Simulation summary

| compound | symmetry | case | theory | remark | result | measured |
|---|---|---|---|---|---|---|
| Al4Se3STe2 | C2, no. 5 | - | GGA-PBEsol | - | enthalpy of formation -0.6 eV atom⁻¹ | - |
| Rb2Ga2SiGe | P-6m2, no. 187 | +3% biaxial strain parallel to (0001), zero out-of-plane strain | HSE06 hybrid DFT | - | mean distance to the closest neighbouring atom 2.952 Å; shortest Ge–neighbor distance in the first coordination shell 2.511 Å; distance from Ge to its farthest first-shell neighbor 2.511 Å | - |
| VAgSi2 | P4/mmm, no. 123 | - | r2SCAN meta-GGA | - | theoretical density 6.063 g/cm3; mean distance to the closest neighbouring atom 2.617 Å; a-axis length 2.638 Å; lattice constant c 8.461 Å; average distance from the Si site to its 12 nearest neighbors 2.764 Å | - |
| In2Ga4PSb5 | P3m1, no. 156 | - | GGA-PBEsol | without LO-TO splitting | ω_max(Γ) 328 cm⁻¹ | - |
| Rb2NaRhI2Br4 | C2/m, no. 12 | - | DFT-LDA | - | static relative permittivity 8 | - |
| RuPtZnAl | F-43m | - | GGA-PBEsol | - | wavenumber of the lowest-lying optical phonon at the Brillouin zone centre (negative if imaginary) 170.7 cm⁻¹; electron-phonon coupling strength λ 0.115; electronic mean free path ℓ at 300 K 30.69 nm | - |
| BaAu2Ga | R-3m, no. 166 | in the unit cell of BaCu2Ga | AM05 | - | near-Fermi-level density of states (DOS, window half-width ≈ 0.2 eV) 0.459 states/eV per atom; mean Fermi velocity ⟨v_F⟩ 7.101 10⁵ m/s | - |
| Hf4AuGaN2 | P-6m2, no. 187 | - | GGA-PBEsol | - | enthalpy of formation -1.2 eV atom⁻¹ | - |
| ZrSn2S2Se4 | P3m1, no. 156 | - | r2SCAN meta-GGA | doubtful | relative permittivity ε_r (electronic contribution, averaged over directions) 8.677; static refractive index n(0) averaged over directions 2.946 | - |
| BeHg2Te3 | Cmc2_1, no. 36 | - | GGA-PBEsol | - | cell volume per atom 29 Å³/atom | - |
| Li2HgGeS2Te2 | C2, no. 5 | - | optB88-vdW | - | electron effective mass m* 0.14 mₑ | - |
| WO3 (tungsten trioxide) | P4/nmm, no. 129 | [001], [110] shear strain component = +4.5% | GW (G₀W₀@PBE) | - | theoretical band gap 1.6 eV | unstrained WO3 (P21/c): band gap = 2.75 eV (crystalline) |
| MnCd3Se4 | P-42m, no. 111 | - | GGA-PBEsol | - | compression modulus 53 GPa | - |
| Rb2TaSCl5 | I4mm, no. 107 | - | GGA-PBEsol | - | cell volume per atom 28 Å³/atom | - |
| KAgC2 | P4_2/mmc, no. 131 | - | PET-OMat-S (machine-learned potential) | - | cell volume per atom 26 Å³/atom | - |
| Na4Be4AsP3 | Imm2, no. 44 | - | MS2 | - | theoretical minimum direct energy gap 1.695 eV | - |
| Co4Ti3Fe | Im-3m, no. 229 | - | r2SCAN meta-GGA | - | theoretical band gap 0.0 eV | - |
| TiNbZn4 | F-43m, no. 216 | - | MACE-MPA-0 (machine-learned potential) | - | compression modulus 135 GPa | - |
| K3In2Br5 | I4/mmm, no. 139 | - | HSE06 hybrid DFT | - | theoretical minimum direct energy gap 2.517 eV | - |
| Na2TlPBr6 | R-3, no. 148 | - | r2SCAN meta-GGA | - | wavenumber of the lowest-lying optical phonon at the Brillouin zone centre (negative if imaginary) 16.32 cm⁻¹; relative permittivity ε_r (electronic contribution, averaged over directions) 4.104; static refractive index n(0) averaged over directions 2.026 | - |
| Ba2SiGeO6 | P2_1, no. 4 | - | rigid-ion Morse (force field) | - | compression modulus 37 GPa | - |
| K2Li2TiS4 | C222, no. 21 | - | r2SCAN meta-GGA | - | enthalpy of formation -1.6 eV atom⁻¹ | - |
| CaAlGa2 | Cmcm | - | GGA-PBEsol | without LO-TO splitting | ω_max(Γ) 281 cm⁻¹ | - |
| InAl3TeSe3 | Cm, no. 8 | - | r2SCAN+rVV10 | doubtful: it includes the strain energy of another functional's geometry | enthalpy of formation -0.7 eV atom⁻¹ | - |
| AgSnGaF6 | P312, no. 149 | -3% equibiaxial strain in (11-20) | SevenNet-0 (machine-learned potential) | - | cell volume per atom 16 Å³/atom | - |
| Cs2OsO2F4 | C2/m | - | GGA-PBEsol | - | wavenumber of the lowest-lying optical phonon at the Brillouin zone centre (negative if imaginary) 51.26 cm⁻¹ | - |
| MgYAu4 | F-43m, no. 216 | - | GGA-PBEsol | - | cell volume per atom 19 Å³/atom | - |
| Si5C | P-6m2 | -3% uniaxial strain along [1-100], other dimensions held | r2SCAN meta-GGA | - | wavenumber of the lowest-lying optical phonon at the Brillouin zone centre (negative if imaginary) 71.85 cm⁻¹ | - |
| CdBe7S5Se3 | P3m1, no. 156 | +1% equibiaxial strain in (0001) | r2SCAN meta-GGA | - | cell volume per atom 17 Å³/atom | - |
| chalcopyrite GaAlAs2 | I-42d | - | PET-OMat-S+D3(BJ) (machine-learned potential) | - | cell volume per atom 23 Å³/atom | - |
| MgCd2CuO4 | R3m, no. 160 | - | GGA-PBEsol | - | magnetization M 0.1 μB per atom | - |
| Ag2HgGeTe4 | I-42m, no. 121 | in the unit cell of Ag2HgSnTe4 | r2SCAN meta-GGA | - | wavenumber of the lowest-lying optical phonon at the Brillouin zone centre (negative if imaginary) 25.63 cm⁻¹ | - |